Calculated properties

Q: What does r2SCAN give for Ba2Cu2TeSeF2 [P4mm, no. 99]?
A: The 5p orbital population per Ba atom (occupied states) is 6.0, the mean energy of the filled barium 5p states measured from the valence band edge is -13.32 eV, the 3d orbital population per Cu atom (occupied states) is 9.9, the mean energy of the filled copper 3d states measured from the valence band edge is -2.09 eV, the 5s orbital population per Te atom (occupied states) is 1.8 and the mean energy of the filled tellurium 5s states measured from the valence band edge is -11.47 eV.